Task: estimate the DFT-r2SCAN result for ordered Ta1.5Nb1.5Si2 (Amm2).
Answer: DOS within ~0.2 eV of E_F 0.579 states/eV per atom

Task: estimate the DFT-PBE result for Nb2C (P-3m1).
Answer: DOS within ~0.2 eV of E_F 0.461 states/eV per atom

Task: estimate the WC result for KLaRu2O6 (P4/mmm).
Answer: DOS within ~0.2 eV of E_F 0.677 states/eV per atom and spin polarization near E_F 7.66 %

Task: estimate the DFT-PBEsol result for BaLaCo2O6 (P4/mmm) (spins ferromagnetic).
Answer: DOS within ~0.2 eV of E_F 0.796 states/eV per atom and spin polarization near E_F -76.53 %

Task: estimate the RPBE result for zincblende GaBi (F-43m) (-2% biaxial strain in the (110) plane).
Answer: DOS within ~0.2 eV of E_F 0.111 states/eV per atom, ΔE vs. the undeformed cell 5.251 meV atom⁻¹ and mean in-plane normal stress in the tension-positive convention -1.326 GPa

Task: estimate the DFT-PBE result for In2TiMoO6 (P4/mmm) (on the lattice of Li2TiMoO6) (remark: doubtful).
Answer: DOS within ~0.2 eV of E_F 0.452 states/eV per atom

Q: What does DFT-PBE give for CoZnOTe (R3m) (-0.5% biaxial strain in the (0001) plane)?
A: The DOS within ~0.2 eV of E_F is 0.532 states/eV per atom, the mean magnitude of the group velocity on the Fermi surface is 2.241 10⁵ m/s, the ΔE vs. the undeformed cell is 0.432 meV atom⁻¹ and the mean in-plane normal stress in the tension-positive convention is -0.766 GPa.

Task: estimate the DFT-PBE result for Cu (Fm-3m).
Answer: DOS within ~0.2 eV of E_F 0.307 states/eV per atom, mean magnitude of the group velocity on the Fermi surface 10.76 10⁵ m/s, Hill shear modulus 52.45 GPa, Young's modulus (Voigt–Reuss–Hill average) 140.3 GPa, single-crystal elastic constant C11 180.2 GPa and single-crystal elastic constant C12 125.9 GPa
Experiment gives it a shear modulus of 45 GPa (fcc), a Young's modulus of 117 GPa (fcc), a C11 of 168.4 GPa (single crystal, 300 K, adiabatic) and a C12 of 121 GPa (fcc, single crystal).

Q: What does rev-vdW-DF2 give for Ge2Au2Te5 (P-3m1) (-2.4% uniaxial strain along [1-100], other dimensions held) (remark: doubtful)?
A: The DOS within ~0.2 eV of E_F is 0.395 states/eV per atom.

Task: estimate the DFT-PBEsol result for PtIn2 (Fm-3m).
Answer: DOS within ~0.2 eV of E_F 0.379 states/eV per atom, mean magnitude of the group velocity on the Fermi surface 11.33 10⁵ m/s, Hill shear modulus 30.83 GPa, Young's modulus (Voigt–Reuss–Hill average) 84.51 GPa, single-crystal elastic constant C11 146.4 GPa and single-crystal elastic constant C12 89.92 GPa

Q: What does DFT (LDA) give for ScAuGa (P63mc)?
A: The DOS within ~0.2 eV of E_F is 0.696 states/eV per atom.

Q: What does PBE+D3(BJ) give for MoReS3Te (P3m1) (-1.5% biaxial strain in the (0001) plane)?
A: The DOS within ~0.2 eV of E_F is 0.299 states/eV per atom, the ΔE vs. the undeformed cell is 6.487 meV atom⁻¹ and the mean in-plane normal stress in the tension-positive convention is -3.890 GPa.

Q: What does DFT-PBEsol give for MoNiCuAl (Pmmm) (+1% biaxial strain in the (001) plane)?
A: The DOS within ~0.2 eV of E_F is 1.056 states/eV per atom, the mean magnitude of the group velocity on the Fermi surface is 2.495 10⁵ m/s, the ΔE vs. the undeformed cell is 1.827 meV atom⁻¹ and the mean in-plane normal stress in the tension-positive convention is 2.123 GPa.

Q: What does DFT-PBEsol give for GdPt4In (F-43m) (+1.5% biaxial strain in the (001) plane)?
A: The DOS within ~0.2 eV of E_F is 0.570 states/eV per atom, the spin polarization near E_F is -1.58 %, the largest on-site spin moment is 6.914 μ_B, the ΔE vs. the undeformed cell is 5.064 meV atom⁻¹ and the mean in-plane normal stress in the tension-positive convention is 2.926 GPa.

Q: What does rSCAN give for Au3Zn3SnGe (Pm)?
A: The DOS within ~0.2 eV of E_F is 0.293 states/eV per atom.

Task: estimate the rSCAN result for AuIn8Sb (C222).
Answer: DOS within ~0.2 eV of E_F 0.424 states/eV per atom

Q: What does LDA+SOC give for TaZrCN (P3m1) (+1.2% uniaxial strain along [1-100])?
A: The DOS within ~0.2 eV of E_F is 0.698 states/eV per atom and the mean magnitude of the group velocity on the Fermi surface is 2.975 10⁵ m/s.

Q: What does DFT-r2SCAN give for AlB3N2P2 (P3m1) (+1.2% biaxial strain in the (0001) plane)?
A: The DOS within ~0.2 eV of E_F is 0.167 states/eV per atom.

Task: estimate the DFT-PBE result for AlB2-type ZrB2 (+3.6% uniaxial strain along [11-20], other dimensions held).
Answer: DOS within ~0.2 eV of E_F 0.109 states/eV per atom, ΔE vs. the undeformed cell 21.27 meV atom⁻¹ and σ (uniaxial, tension positive) 17.95 GPa

Q: What does MS2 give for Ge2SbGaTe5 (P3m1) (+1.6% biaxial strain in the (0001) plane) (remark: doubtful)?
A: The DOS within ~0.2 eV of E_F is 0.232 states/eV per atom.

Task: estimate the DFT-r2SCAN result for Y2GaSn2As (Amm2).
Answer: DOS within ~0.2 eV of E_F 0.378 states/eV per atom

Task: estimate the DFT-r2SCAN result for NbMoN2 (P-6m2).
Answer: DOS within ~0.2 eV of E_F 0.393 states/eV per atom

Q: What does r2SCAN+rVV10 give for SnCuO2 (P4mm)?
A: The DOS within ~0.2 eV of E_F is 0.381 states/eV per atom and the mean magnitude of the group velocity on the Fermi surface is 3.756 10⁵ m/s.

Task: estimate the DFT-PBEsol result for NiSi (P63/mmc) (started as NiAs type).
Answer: DOS within ~0.2 eV of E_F 0.444 states/eV per atom and mean magnitude of the group velocity on the Fermi surface 7.081 10⁵ m/s